We ran r2SCAN+rVV10 on the reaction Br(g) → Br(surface) on initially bare InP(110), after adsorbing 1.4 Br per nm² (1.47 nm² cell) (remark: this method missed its lab check on metals) and found that its mean reaction energy (from zero up to this coverage) is -2.64 eV. We ran ωB97M-V//r2SCAN+rVV10 on H2O2 adsorbed on the hydroxylated monoclinic HfO2 (001) surface (7.6 bridging OH/nm²) (0.95 intact molecules per nm²) (remark: not checked against measurements) and found that its adsorption energy (negative if bound) is -1.18 eV. When a surface Si atom (bonded to 2 Si and 3 Ti, and to S of the adsorbate; 0.1 Å below the adsorbate-free surface's top heavy atom) beside reacted SF4 (split into S (on Si and Ti), 3 × F (on Ti) and F (on Si and Ti)) on bare C54-TiSi2(001) (coverage 0.64 per nm²) is calculated with r2SCAN ΔSCF on r2SCAN+rVV10 geometries (remark: its lab check passed, but had no case like this; the thin slab distorts; the surface is metastable, as it has a lower form; other products may be lower), the core-level Si 2p3/2 binding energy (from the Fermi level, calibrated to one measured line) is 99.65 eV, the core-level Si 2p3/2 binding-energy shift (relative to the substrate's own line) is 0.68 eV, the initial-state part of the Si 2p3/2 shift (relative to the substrate's own line) is 0.70 eV and the final-state (screening) part of the Si 2p3/2 shift (relative to the substrate's own line) is -0.02 eV. When As on Ga's site at the Ga core of the 90° Shockley partial in GaP (space group F-43m) (Burgers vector 1/6⟨112⟩, line along ⟨110⟩, glide plane (111), core structure: glide set, with the double-period reconstruction, one defect per 15.4 Å of line) is calculated with HSE06 on r2SCAN geometries (remark: the same calculation in r2SCAN missed its lab check in Si; includes the potential of a charged line, which depends on the cell), the binding energy to the dislocation (positive if they attract, Fermi level 0.75 eV above the valence band) is 2.23 eV and the binding energy to the dislocation (positive if they attract, Fermi level 1.72 eV above the valence band) is 1.55 eV. When a Ga atom (bonded to 4 O; 1.79 Å from the defect) at an O vacancy (charge +2; the missing O was bonded to 1 In and 3 Ga; nearest metals Ga at 1.8 Å, Ga at 2.3 Å, In at 2.8 Å, Ga at 3.2 Å and Ga at 3.5 Å) in amorphous indium gallium oxide with an atomic In:Ga ratio of 1:2 is calculated with r2SCAN (remark: such values missed their lab check; a learned potential made the glass), the quadrupole coupling C_Q of ⁷¹Ga is 17.0 MHz and the field-gradient asymmetry η is 0.62. We ran RPBE on cobalt aluminide (CoAl) (space group Pm-3m) (fully relaxed (001)[100] shear deformation) and found that its true shear stress (at 1.4% shear strain) is 1.90 GPa, its true shear stress (at 3.5% shear strain) is 4.72 GPa, its true shear stress (at 7% shear strain) is 9.27 GPa, its true shear stress (at 10.5% shear strain) is 13.5 GPa, its true shear stress (at 14% shear strain) is 17.2 GPa and its true shear stress (at 17.5% shear strain) is 20.3 GPa. When the gas-phase insertion SiH2I2 + SiHCl → SiH2ClSiHI2 is calculated with r2SCAN-D4//ωB97X-D3(BJ) (remark: the same calculation in ωB97M-V missed its lab check on activation energies), the activation enthalpy at 298 K (from separated reactants, singlet path) is -33.0 kJ/mol. When the post-reactive complex for WH3F3 + BH3 → WH4F2 + BH2F (ligand exchange, gas phase) (spin singlet) is calculated with r2SCAN-D4//ωB97X-D3(BJ) (remark: not checked against measurements), the enthalpy at 298 K relative to the separated reactants is -114.6 kJ/mol. When a single Sn adatom on Mo(211) is calculated with transition-state theory on RPBE with r2SCAN+rVV10's prefactor (remark: the same calculation in r2SCAN+rVV10 missed its lab check on barriers), the rate per path of hopping in the easiest direction (25 °C) is 5.8e+06 s⁻¹, the rate per path of hopping in the easiest direction (100 °C) is 7.4e+07 s⁻¹, the rate per path of hopping in the easiest direction (250 °C) is 1.4e+09 s⁻¹ and the rate per path of hopping in the easiest direction (400 °C) is 6.8e+09 s⁻¹. When a C atom (in C5H4; bonded to H and 2 C, and to Cu of the surface; one of 4 alike) of the adsorbed product of the step C5H5* → C5H4* + H* (earlier: Cp is adsorbed alone) on bare Cu(111) (coverage 1.14 per nm²) is calculated with RPBE ΔSCF on r2SCAN+rVV10 geometries (remark: not checked against measurements; the product may have lower forms), the core-level C 1s binding-energy shift (relative to C bonded to H and 2 C in gaseous CpH, C-C 1.35 to 1.46 Å, after adding the adsorbate-free surface's work function) is -2.01 eV. We ran r2SCAN on a missing Ge atom close to the GeO2/Ge(001) heterointerface (0.1 Å from interface 2 in a-GeO2, coordinated by 1 Ge and 3 O) (remark: one site in one model; one charge is only metastable; the defect moves or rebonds away from this site; includes a wider rearrangement of the stack; the same calculation in HSE06 missed its lab check) and found that its transition level above valence band of Ge (0/-1) is 1.77 eV and its transition level above valence band of Ge (0/-2) is 1.01 eV. We ran r2SCAN with semicore states on a Ga atom (bonded to 5 O at 1.85 to 2.04 Å) in amorphous oxide with a metal composition of In:Ga:Zn = 3:2:1 (sample 3, generated by quenching, no defect introduced) (remark: such values missed their lab check; a learned potential made the glass) and found that its quadrupole coupling C_Q of ⁷¹Ga is 10.7 MHz. When HfSSe(S-Hf-Se)/HfSe2 in AbC AbC stacking, HfSSe on top and its atoms listed from the bottom (anion positions in capital letters, lowest plane first, strained to remove the lattice mismatch) is calculated with LDA (remark: not checked against measurements; rough, as the gap is nearly or fully closed), the interlayer spacing between the facing atomic planes is 2.840 Å, the electrostatic potential step (vacuum above minus below) is -25.0 mV, the interlayer shear mode of rigid layers is 16.4 cm-1 and the interlayer breathing mode of rigid layers is 32.1 cm-1. When the Cd_B defect in zinc-blende boron phosphide (space group F-43m) is calculated with r2SCAN with HSE06 band edges (remark: this method missed its lab check), the highest stable charge is 1 e and the lowest stable charge is -1 e. When the reaction Si-O + HCl → Si-Cl + H-O of one molecule with one Si-O bond in a-SiO2 with a low mass density (site selected as typical, Si–O distance 1.62 Å, first shell of 4 O for the attacked Si and 2 Si for the leaving O, Si–O–Si = 129°) is calculated with r2SCAN on r2SCAN+rVV10 geometries (remark: not checked against measurements; the glass is a bond-switching model), the energy of the molecule beside the bond before it reacts (relative to the free gas and the empty glass) is -0.08 eV. We ran PBEsol on diffusion of the Si self-interstitial along the coincidence interface of Si-terminated CoSi2(111) with bcc Ta(110) (5:8 interface supercell, azimuthal rotation 24.7°, misfit strain of 0.5% and -1.5% taken up by Ta) (remark: the same calculation in r2SCAN missed its lab check; an idealized interface; metastable, as the host can rebuild around the defect; the defect's lowest form includes an antisite, and might come apart) and found that its segregation energy from the same defect in bulk CoSi2 (negative if bound) is -0.20 eV. When the reaction Ni(CH2CHCH)* → Ni* + CH2CHCH* on Al/Ni-terminated NiAl(110) precovered with 6.4 Al(CH3) per nm² (0.94 nm² cell) is calculated with optB88-vdW//rev-vdW-DF2 (remark: the same calculation in rev-vdW-DF2 missed its lab check on clean surfaces' barriers; the layer rearranges into a higher form than its reference, and a lower one may exist; it binds differently on the clean surface), the energy of the transition state less that on the clean surface, both relative to the gas is -0.03 eV. We ran RPBE-D3//r2SCAN+rVV10 on OH/Si(111):F, with each top-layer Si bonded to a single F (0.87 intact molecules per nm²) (remark: not checked against measurements; an idealized termination; a bond of the surface opens) and found that its adsorption energy (negative if bound) is -2.29 eV. When the reaction CuI* → Cu* + I* on Al/Cu-terminated η2-CuAl(001) (axes b < c < a) is calculated with optB88-vdW//rev-vdW-DF2 (remark: the same calculation in rev-vdW-DF2 missed its lab check; the saddle has no imaginary mode on a rigid slab), the activation barrier from the adsorbed reactant is 0.36 eV and the energy of the transition state relative to the gas-phase reactant is -2.97 eV. We ran DD-PBE0 on HSE06 geometries on the Ir_Zn defect in wurtzite zinc oxide (space group P63mc) (charge +1, spin 1, about Cs symmetry, nucleus: Zn with 4 O at 1.96 to 1.97 Å, 3.43 Å from the atom with the most spin, mean of 2 alike) (remark: the isotropic part lacks core polarization) and found that its isotropic ⁶⁷Zn hyperfine coupling a is 2.53 MHz and its axial ⁶⁷Zn hyperfine coupling b (A∥ = a + 2b) is 0.40 MHz. We ran LAK on r2SCAN geometries on a Ga atom (bonded to 5 O; 4.00 Å from the defect) at an O vacancy holding one H (charge -1; as H on metal; the missing O was bonded to 3 Ga; nearest metals Ga at 1.6 Å, Ga at 1.9 Å, Ga at 2.1 Å, Ga at 3.2 Å and Ga at 3.4 Å) in amorphous form of Ga2O3 (remark: such values missed their lab check; a learned potential made the glass; metals trap two of the electrons) and found that its quadrupole coupling C_Q of ⁷¹Ga is -10.9 MHz. We ran r2SCAN with semicore states on a Ga atom (bonded to 4 O at 1.78 to 1.93 Å) in amorphous In-Ga oxide (In:Ga = 3:1) (defect-free, quenched sample 6) (remark: such values missed their lab check; a learned potential made the glass; the sign means little, as η is near 1) and found that its quadrupole coupling C_Q of ⁷¹Ga is 22.4 MHz. When As on N's site next to As on N's site in wurtzite GaN (space group P63mc) (charge +1, spin 1/2, about Cs symmetry, nucleus: Ga with 3 N at 1.92 Å and 1 As at 2.34 Å, 2.34 Å from the atom with the most spin, mean of 2 alike) is calculated with r2SCAN on HSE06 geometries, the quadrupole coupling eQVzz/h of ⁶⁹Ga is 26.1 MHz and the net spin on the atom (in its Voronoi cell) is 0.066 electrons. We ran HSE06 on r2SCAN geometries on an O atom (bonded to 3 In and 1 Ga; 2.65 Å from the defect) at an O vacancy holding one H (charge -1; as H on metal; the missing O was bonded to 2 In and 1 Ga; nearest metals In at 1.6 Å, Ga at 1.8 Å, In at 2.2 Å, In at 3.5 Å and In at 3.5 Å) in amorphous indium gallium oxide with an atomic In:Ga ratio of 2:1 (remark: such values missed their lab check; a learned potential made the glass; it may ionize in a larger cell; metals trap two of the electrons, and in HSE06 such forms are almost never as stable as charge +1) and found that its quadrupole coupling C_Q of ¹⁷O is 2.33 MHz. When the reaction SiCl4* → SiCl3* + Cl* on Si-terminated PtSi(011) (axes b < a < c) precovered with 5.7 Cl per nm² (in-plane cell area 1.58 nm²) is calculated with rev-vdW-DF2 (remark: the barrier may be too high, as the path starts above the reactants' lowest state; the saddle has no imaginary mode on a rigid slab; the layer rearranges into a higher form than its reference, and a lower one may exist), the Si-Cl distance in the transition state (breaking bond) is 2.21 Å, the net Bader charge on the adsorbate in the transition state is -0.27 e and the zero-point correction to the forward barrier is -0.02 eV. When an In atom (bonded to 6 O; 3.07 Å from the defect) at interstitial H (charge -1; as H on metal; nearest metals In at 1.9 Å, In at 2.0 Å, Zn at 2.9 Å, In at 3.1 Å and In at 3.1 Å) in amorphous indium zinc oxide with an atomic In:Zn ratio of 2:1 is calculated with HSE06 on r2SCAN geometries (remark: such values missed their lab check, which had only other elements; a learned potential made the glass; usually not the lowest form at this charge), the quadrupole coupling C_Q of ¹¹⁵In is -201 MHz. We ran RPBE//rev-vdW-DF2 on Si3H8* → SiH3SiH2* + SiH3* on Si-terminated NbSi2(10-12) with 13.7 preadsorbed Si atoms/nm² (in-plane cell area 1.53 nm²) (remark: the layer has a lower arrangement that the search missed; it binds differently on the clean surface; the clean surface's value is doubtful) and found that its energy of the transition state less that on the clean surface, both relative to the gas is 1.60 eV. When two GaSe-type In2SeTe layers, Se-In-In-Te (from the bottom) on Te-In-In-Se (from the bottom), AbbA BaaB stacked (stacking notation starts at the bottom, capitals mark anions) is calculated with LDA (remark: not checked against measurements), the valence band maximum relative to the vacuum above is -5.399 eV and the conduction band minimum relative to the vacuum above is -4.476 eV. When interstitial H in h-BN (space group P63/mmc) (net spin 0 μB at charge +1 and 1 μB at charge 0) is calculated with DD-r2SCAN (remark: one charge is never the lowest (negative U); the carrier changes its orbital on the way; such barriers missed their lab check, and real ones can be far lower), the classical capture barrier from the configuration-coordinate curves (hole capture at charge 0) is 0.60 eV. We ran r2SCAN on an extra Rh atom in amorphous phosphosilicate with eight Si per P (averaged over the lowest-energy site in each cell) (remark: not checked against measurements; the glass is a bond-switching model) and found that its transition level above valence band (+2/+1) is 0.84 eV, its transition level above valence band (+1/0) is 2.98 eV and its transition level above valence band (0/-1) is 3.93 eV. When a top Al atom (originally bonded to 3 O) carrying 3 Cl and 1 PEt3 (the surface has 3 H on its O atoms) on clean α-Al2O3(0001) surface (surface area of 1.37 nm² per cell) is calculated with r2SCAN+rVV10 (remark: a state may be metastable), the Bader charge of the Al atom is 2.44 e, the total Bader charge of the ligands is -2.42 e, the outward displacement of the Al atom is 2.09 Å, the length of the Al atom's shortest bond to the surface is 1.78 Å and the number of the Al atom's remaining bonds to the surface is 1. We ran r2SCAN+rVV10//rev-vdW-DF2 on the reaction Rh(CH2CHCHCH2)(Cp)* → Rh(CH2CHCHCH2)* + (Cp)* on Rh(111) (remark: the same calculation in rev-vdW-DF2 missed its lab check; an adsorbate's ring lies on the surface, and has nearly left its metal; the saddle has no imaginary mode on a rigid slab; the slab's lower magnetic state isn't used) and found that its activation barrier from the adsorbed reactant is 0.00 eV.